Simulation summary

Fe–Au pair (neutral atoms, isolated), lowest-energy state found, with respect to the isolated atoms by scalar-relativistic ωB97M-V (remark: not checked against measurements) → energy relative to the separated atoms at R = 0.35 Å 7388.2 eV, energy relative to the separated atoms at R = 0.4 Å 5008.6 eV, energy relative to the separated atoms at R = 0.45 Å 3517.3 eV, energy relative to the separated atoms at R = 0.5 Å 2538.2 eV, energy relative to the separated atoms at R = 0.6 Å 1368.6 eV, energy relative to the separated atoms at R = 0.7 Å 751.3 eV
Ar–As pair (neutral atoms, isolated), lowest-energy state found, with respect to the isolated atoms by scalar-relativistic Hartree-Fock (remark: not checked against measurements) → energy relative to the separated atoms at R = 0.2 Å 11031.6 eV, energy relative to the separated atoms at R = 0.25 Å 6755.1 eV, energy relative to the separated atoms at R = 0.3 Å 4374.1 eV, energy relative to the separated atoms at R = 0.35 Å 2989.6 eV, energy relative to the separated atoms at R = 0.4 Å 2143.3 eV, energy relative to the separated atoms at R = 0.45 Å 1584.3 eV
Nb–Re pair (neutral atoms, isolated), lowest-energy state found, with respect to the isolated atoms by scalar-relativistic ωB97M-V (remark: not checked against measurements) → energy relative to the separated atoms at R = 0.8 Å 622.0 eV, energy relative to the separated atoms at R = 0.9 Å 367.6 eV, energy relative to the separated atoms at R = 1 Å 218.1 eV
an isolated pair of neutral V and Sb atoms, lowest electronic state found, relative to the separate atoms by scalar-relativistic r2SCAN (remark: not checked against measurements) → energy relative to the separated atoms at R = 0.25 Å 11839.6 eV, energy relative to the separated atoms at R = 0.3 Å 7616.3 eV, energy relative to the separated atoms at R = 0.35 Å 5135.7 eV, energy relative to the separated atoms at R = 0.4 Å 3599.3 eV, energy relative to the separated atoms at R = 0.45 Å 2610.6 eV, energy relative to the separated atoms at R = 0.5 Å 1934.9 eV
V–In pair (neutral atoms, isolated), lowest-energy state found, with respect to the isolated atoms by scalar-relativistic Hartree-Fock (remark: not checked against measurements) → energy relative to the separated atoms at R = 1.2 Å 71.84 eV, energy relative to the separated atoms at R = 1.3 Å 48.87 eV, energy relative to the separated atoms at R = 1.4 Å 33.64 eV, energy relative to the separated atoms at R = 1.5 Å 23.42 eV, energy relative to the separated atoms at R = 1.6 Å 16.51 eV, energy relative to the separated atoms at R = 1.8 Å 8.095 eV
an isolated pair of neutral Si and Ni atoms, lowest electronic state found, relative to the separate atoms by scalar-relativistic PBE0 (remark: not checked against measurements) → energy relative to the separated atoms at R = 0.2 Å 7480.6 eV, energy relative to the separated atoms at R = 0.25 Å 4743.8 eV, energy relative to the separated atoms at R = 0.3 Å 3094.1 eV, energy relative to the separated atoms at R = 0.35 Å 2095.6 eV, energy relative to the separated atoms at R = 0.4 Å 1460.6 eV, energy relative to the separated atoms at R = 0.45 Å 1045.2 eV
O–Au pair (neutral atoms, isolated), lowest-energy state found, with respect to the isolated atoms by scalar-relativistic MP2 (remark: not checked against measurements) → energy relative to the separated atoms at R = 0.5 Å 964.0 eV, energy relative to the separated atoms at R = 0.6 Å 526.0 eV, energy relative to the separated atoms at R = 0.7 Å 295.6 eV, energy relative to the separated atoms at R = 0.8 Å 171.9 eV, energy relative to the separated atoms at R = 0.9 Å 102.1 eV, energy relative to the separated atoms at R = 1 Å 60.51 eV
Li–Cs pair (neutral atoms, isolated), lowest-energy state found, with respect to the isolated atoms by scalar-relativistic r2SCAN (remark: not checked against measurements) → energy relative to the separated atoms at R = 1.4 Å 13.53 eV, energy relative to the separated atoms at R = 1.5 Å 9.854 eV, energy relative to the separated atoms at R = 1.6 Å 7.219 eV, energy relative to the separated atoms at R = 1.8 Å 4.006 eV, energy relative to the separated atoms at R = 2 Å 2.380 eV, energy relative to the separated atoms at R = 2.2 Å 1.512 eV